r2SCAN with HSE06 band edges gives Zr on Al's site in CuAu-ordered GaAlAs2 (P-4m2) (an ordered alloy) (remark: this method missed its lab check) a highest stable charge of 1 e and a lowest stable charge of 0.00 e.
HSE predicts that Si-site P next to Si-site As in quartz (silica) (P3_221, trigonal) (charge -1, spin 1/2, about C1 symmetry, nucleus: P with 4 O at 1.45 to 1.57 Å, part of the defect, 3.87 Å from the atom with the most spin) (remark: this charge is never the stable one; the isotropic part lacks core polarization) has a principal ³¹P hyperfine value (smallest in size) of 19.7 MHz, a principal ³¹P hyperfine value (middle in size) of 20.9 MHz and a principal ³¹P hyperfine value (largest in size) of 27.0 MHz.
r²SCAN predicts that GaN (P63mc) (wurtzite structure, in shear on (10-10) along [0001], other stresses relaxed) has a true shear stress (at 1.4% shear strain) of 1.34 GPa, a true shear stress (at 3.5% shear strain) of 3.38 GPa, a true shear stress (at 7% shear strain) of 6.75 GPa, a true shear stress (at 10.5% shear strain) of 10.1 GPa, a true shear stress (at 14% shear strain) of 13.4 GPa and a true shear stress (at 17.5% shear strain) of 16.5 GPa.
r2SCAN ΔSCF on r2SCAN+rVV10 geometries predicts that a C atom (bonded to O and Mo; one of 6 alike) of intact adsorbed Mo(CO)6 on bare amorphous InGaZnO4 (coverage 0.86 per nm²) (remark: its lab check passed, but had no case like this; one small patch, and a learned potential made the glass) has a core-level C 1s binding energy (from the vacuum level of the adsorbate-free surface, calibrated to one measured line) of 293.22 eV.
r²SCAN predicts that wurtzite AlN doped with 16.7% Gd on the cation sites ((0001) film at -2% biaxial strain, one quasi-random Al40Gd8N48 cell, single domain) (remark: not checked against measurements) has an elastic constant C11 of 335 GPa, an elastic constant C12 of 155 GPa, an elastic constant C13 of 119 GPa, an elastic constant C33 of 336 GPa and an elastic constant C44 of 82 GPa.
ωB97M-V//PBE0-D3(BJ) in PySCF gives the gas-phase reaction CH3NC(CH3)NCO → CH3NC(CH3)N + CO (remark: not checked against measurements; unsure, as CCSD(T) disagrees; a species has a lower, rearranged form) a reaction enthalpy at 298 K of 305.1 kJ/mol.
r2SCAN with HSE06 band edges gives a N interstitial in GeSi3 (P-4m2, tetragonal) (an ordered alloy, with the pure elements as reservoirs) (remark: a lower state may be missing; not checked against measurements) a formation energy with Fermi level in mid gap of 1.14 eV and a most stable charge with Fermi level in mid gap of 0.00 e.
binary-encounter-Bethe (BEB) theory on Hartree-Fock orbitals with an ωB97M-V threshold gives gaseous RuCl2Br2 (name: dibromodichlororuthenium) (remark: not checked against measurements; Hartree-Fock's electronic state may differ from DFT's) a total electron-impact ionization cross section at 70 eV of 17.3 Å², a total electron-impact ionization cross section at 100 eV of 16.7 Å², a total electron-impact ionization cross section at 200 eV of 13.1 Å², a total electron-impact ionization cross section at 500 eV of 7.60 Å² and a total electron-impact ionization cross section at 1000 eV of 4.58 Å².
transition-state theory on rev-vdW-DF2//r2SCAN+rVV10 (no better than guessing on published processes) gives the initial uptake of HfCl4 after the inhibitor pivalic acid (100 Pa; a layer with a one-molecule gap in each cell wherever it stays) on bare Cu(111) versus amorphous Si3N4 with surface densities of 4.3 nm⁻² NH2 and 4.3 nm⁻² NH (precursor at 10 Pa) (remark: this method missed its lab check on sticking probabilities; first steps on ideal surfaces, not a film's selectivity; one patch of a glass that a learned potential made; the slab has a lower form; this approach missed its lab check on selectivity; uptake on Cu(111) is rough; uptake on Si3N4 is rough) a log10 of the uptake rate on Cu(111) over that on Si3N4 (150 °C) of 14.6 and a log10 of the uptake rate on Cu(111) over that on Si3N4 (250 °C) of 12.2.
r2SCAN+rVV10 gives W(CO)6 adsorbed on bare Ta(110) (coverage 0.81 per nm², reacted: split into WC5O5 (on Ta) and CO (on Ta), 1 W-C bond opened) (remark: this method missed its lab check; other products may be lower) a reactive adsorption energy from the gas (negative if exothermic) of -9.87 eV.
LAK + Boltzmann transport with a constant mean free path predicts that SrIrIn2 (Cmcm) (r2SCAN structure, axes a < c < b) (remark: the same calculation in r2SCAN missed its lab check; the mean Hall coefficient's sign depends on the scattering that is assumed; so anisotropic that a polycrystal's value can lie far from the mean) has an ordinary weak-field Hall coefficient at 295 K (negative if electron-like) (field along a) of -4.75 ×10⁻¹⁰ m³/C, an ordinary weak-field Hall coefficient at 295 K (negative if electron-like) (field along b) of 0.622 ×10⁻¹⁰ m³/C, an ordinary weak-field Hall coefficient at 295 K (negative if electron-like) (field along c) of 2.33 ×10⁻¹⁰ m³/C and an ordinary weak-field Hall coefficient at 295 K (negative if electron-like) (averaged over directions) of -0.598 ×10⁻¹⁰ m³/C.
PBEsol + a wind-force scattering model predicts that the jump of one matrix rhenium atom into an adjacent vacant rhenium site in AlRe2 (I4/mmm, tetragonal) (2.62 Å jump with fractional vector -0.5, 0.5, -0.16) (remark: the same calculation in r2SCAN missed its lab check; not relaxed in its magnetic state; its sign is often wrong in transition metals) has an electron-wind coefficient K, the wind's effective charge times the resistivity (negative if pushed along the electron flow) (current along the jump) of -279 μΩ cm.
optB88-vdW//rev-vdW-DF2 predicts that the reaction IrH(CO)4(g) → Ir(s) + 4 CO(g) + 1/2 H2(g) (remark: this method missed its lab check, putting depositions too far uphill) has an electronic reaction energy of 2.49 eV, a reaction free energy with each gas at 1 bar (200 °C) of 0.02 eV, a reaction free energy with each gas at 1 bar (300 °C) of -0.45 eV and a reaction free energy with each gas at 1 bar (400 °C) of -0.91 eV.
RPBE predicts that diffusion of the Co vacancy along the coincidence interface of Si-terminated CoSi2(111) with Ru(0001) (matched at 7:13 surface cells, rotated by 5.2°, Ru strained by 2% and 2%) (remark: the same calculation in r2SCAN missed its lab check; an idealized interface) has a segregation energy from the same defect in bulk CoSi2 (negative if bound) of -0.47 eV.
ωB97M(2)//PBE0-D3(BJ) predicts that the gas-phase reaction [HfI4]2 → 2 HfI4 (remark: not checked against measurements) has a dissociation enthalpy at 298 K of 40.6 kJ/mol.
r2SCAN+rVV10 gives Te-site C in rhombohedral bismuth telluride (R-3m, rhombohedral) (on the 6c site with 3 Bi + 2 Te neighbours at a mean 3.36 Å) (remark: this charge state isn't settled) a distance from the C atom to its nearest neighbour, Te (charge +3) of 2.04 Å, a displacement of the C atom from the lattice site (charge +3) of 4.61 Å, a distance from the C atom to its nearest neighbour, Bi (charge -1) of 2.33 Å, a displacement of the C atom from the lattice site (charge -1) of 0.93 Å, a distance from the C atom to its nearest neighbour, Bi (charge -2) of 2.26 Å and a displacement of the C atom from the lattice site (charge -2) of 0.71 Å.
r2SCAN+rVV10//rev-vdW-DF2 predicts that the reaction Mo(cyclo[C(CHCH3)CHCHCHCHCH])(PhEt)* → Mo(PhEt)* + cyclo[C(CHCH3)CHCHCHCHCH]* on Mo(111) (PhEt: ethylbenzene) (remark: the same calculation in rev-vdW-DF2 missed its lab check; the barrier may be too low, as DFT didn't follow the whole path) has an activation barrier from the adsorbed reactant of 0.51 eV.
optB88-vdW//r2SCAN+rVV10 gives the reaction HfCl4 → HfCl3* + Cl* at a full inhibitor layer of aniline (bound by aniline → C6H6N* + ½ H2; 3.9 per nm²) on clean Cu(100) (1.01 nm² cell) (remark: not checked against measurements; the inhibitors move aside, over an unknown barrier) a reaction energy (from the separated reactants to the adsorbed products) of -0.63 eV.
GGA-PBEsol gives a single molybdenum adatom on W(110) whose surface layer is a quarter Cu (remark: not checked against measurements; the added element's arrangement is assumed) a hopping diffusion barrier in the easiest direction of 1.020 eV and a barrier for exchange with a surface atom of 1.004 eV.
ωB97M-V//ωB97X-D3(BJ) gives the gas-phase dissociation YMe⁺ → Y⁺ + CH3 (remark: not checked against measurements; a ground state's spin is unsure; spin-contaminated) a dissociation energy at 0 K of 2.83 eV.
HSE06 ΔSCF on r2SCAN+rVV10 geometries gives a surface Hf atom (bonded to 5 O, and to 2 F of the adsorbate; 1.3 Å below the adsorbate-free surface's top heavy atom) beside reacted ClF3 (split into ClF (on O) and 2 × F (on Hf)) on clean monoclinic HfO2(-111) slab (coverage 0.76 per nm²) (remark: its lab check passed, but had no case like this; other products may be lower; less sure for a transition metal in a compound) a core-level Hf 4f7/2 binding-energy shift (relative to the substrate's own line) of 0.30 eV.
r2SCAN with half a core hole gives an O atom (neighbours Ga at 1.82 Å (which has 5 O), In at 2.11 Å (6 O), In at 2.16 Å (5 O)) in a-In–Ga–Zn–O with cation ratio In:Ga:Zn = 1:2:1 (defect-free, quenched sample 1, 1 eV broadening, energy scale calibrated to ZnO's measured peak) (remark: such values missed their lab check; a learned potential made the glass) an onset of the O K-edge absorption (where the cross-section reaches 0.25 Mb) of 531.78 eV, a centroid of the O K-edge absorption (over 528 to 548 eV) of 539.01 eV, a peak energy of the O K-edge absorption (1st of 4 peaks) of 533.0 eV, a peak energy of the O K-edge absorption (2nd of 4 peaks) of 535.8 eV, a peak energy of the O K-edge absorption (3rd of 4 peaks) of 541.2 eV and a peak energy of the O K-edge absorption (4th of 4 peaks) of 545.8 eV.
r²SCAN gives P solute atom at the [1-10]-axis Σ11 symmetric tilt CSL boundary on the (113) plane of fcc Rh (substituting for Rh 2.3 Å from the boundary plane, one solute atom per 0.84 nm²) (remark: this method missed its lab check) a segregation energy from a substitutional site in bulk Rh (negative if bound) of -0.06 eV.
r²SCAN predicts that an O atom (bonded to 2 In and 2 Zn; 3.16 Å from the defect) at interstitial H (charge -1; as a hydroxyl; nearest metals Zn at 2.5 Å, In at 2.6 Å, In at 2.7 Å, Zn at 2.8 Å and In at 2.8 Å) in amorphous In-Zn-O with In:Zn = 1:1 (remark: not checked against measurements; a learned potential made the glass; it may ionize in a larger cell; metals trap two of the electrons, and in HSE06 such forms are almost never as stable as charge +1; includes a lasting rearrangement of the glass; without the cell's charged background, about 0.2 eV higher per unit of positive charge; with the core hole its sign may differ) has an initial-state O 1s binding-energy shift (relative to its element's mean in the defect-free film) of 0.11 eV and an initial-state O 1s binding-energy shift (relative to the same atom without the defect) of -0.14 eV.
r2SCAN with semicore states predicts that an In atom (bonded to 6 O at 2.10 to 2.35 Å) in amorphous In-Ga-Zn oxide (In:Ga:Zn = 3:1:1) (defect-free, quenched sample 2) (remark: such values missed their lab check, which had only other elements; a learned potential made the glass) has a quadrupole coupling C_Q of ¹¹⁵In of -292 MHz.
r2SCAN + harmonic transition-state theory predicts that an O vacancy near the a-Al2O3/ZnO(11-20) interface (5.3 Å into the amorphous Al2O3 from interface 1, total charge +1, reaction: H in the O vacancy → the vacancy + H on a nearby anion) (remark: one path at one site in one model; only H's modes are counted; no tunnelling; not checked against measurements) has a kinetic isotope effect on the forward rate, hydrogen over deuterium (at 125 °C) of 1.5 and a kinetic isotope effect on the forward rate, hydrogen over deuterium (at 400 °C) of 1.4.
r²SCAN predicts that 4.5×10²⁰ cm⁻³ P-doped SiC (polytype 3C, F-43m, C-site dopant fraction 0.926%) (periodic array of neutral dopants, at the undoped r2SCAN lattice) (remark: not checked against measurements) has a change from spin-orbit coupling in the Fermi level's depth in the band (undoped host with as many electrons in rigid bands) of -0.001 eV.
r²SCAN predicts that a Ga atom (bonded to 4 O at 1.81 to 1.87 Å) in amorphous In-Ga-Zn oxide (In:Ga:Zn = 1:4:1) (defect-free, quenched sample 1) (remark: such values missed their lab check; a learned potential made the glass) has a quadrupole coupling C_Q of ⁷¹Ga of 18.7 MHz and a field-gradient asymmetry η of 0.43.
r²SCAN predicts that a metal with a share of the trapped electrons at an O vacancy holding one H (charge -1; with two electrons trapped on metals) in a-In–Ga–Zn–O with cation ratio In:Ga:Zn = 4:1:1 (remark: such values missed their lab check, which had only other elements; a learned potential made the glass; most sites may ionize in a larger cell; some sites aren't minima in HSE06; some sites include a lasting rearrangement of the glass; most sites are probably less stable than at charge +1) has a size of the quadrupole coupling C_Q of ¹¹⁵In (mean over 13 sites where that is In) of 214 MHz, a size of the quadrupole coupling C_Q of ¹¹⁵In (lowest of 13 sites where that is In) of 109 MHz, a size of the quadrupole coupling C_Q of ¹¹⁵In (highest of 13 sites where that is In) of 338 MHz, a scatter (1σ) of the size of the quadrupole coupling C_Q of ¹¹⁵In (over 13 sites where that is In) of 73 MHz, a size of the quadrupole coupling C_Q of ¹¹⁵In (mean over the 3 sites where it's bonded to 3 O) of 194 MHz and a size of the quadrupole coupling C_Q of ¹¹⁵In (mean over the 6 sites where it's bonded to 4 O) of 254 MHz.
r2SCAN+rVV10 gives 4H-SiC(0001), with one H on each top Si atom, after adsorbing 4.1 HF per nm² (0.98 nm² cell) (remark: a rebuilt layer, which a real surface needn't reach; on the hexagonally stacked one of this polytype's two terraces) a number of broken back bonds in the cell of 4.
GGA-PBEsol gives polar orthorhombic (Pca21) HfO2 with Gd on 3.12% of the cation sites and Nb on 3.12% of the cation sites (stress-free, one quasi-random Hf30GdNbO64 cell, uniform polarization reversal through the tetragonal structure) (remark: the same calculation in r2SCAN+rVV10 missed its lab check; real films switch at far lower fields) an intrinsic coercive field from the path's steepest slope (forward) of 16.3 MV/cm and an intrinsic coercive field from the path's steepest slope (backward) of 16.2 MV/cm.
RPBE + harmonic transition-state theory on rescaled rev-vdW-DF2 geometries and vibrations gives diffusion of subsurface O toward the Al/Ni-terminated NiAl(110) surface (the most weakly bound atom of an adsorbed layer of 10.0 O atoms/nm² (7 per cell), with the others left on the surface, from its most stable site 2.15 to 4.3 Å deep to that up to 2.15 Å deep) (remark: not checked against measurements) a log10 of the rate constant in s⁻¹ (200 °C) of 7.4, a log10 of the rate constant in s⁻¹ (300 °C) of 8.4 and a log10 of the rate constant in s⁻¹ (400 °C) of 9.1.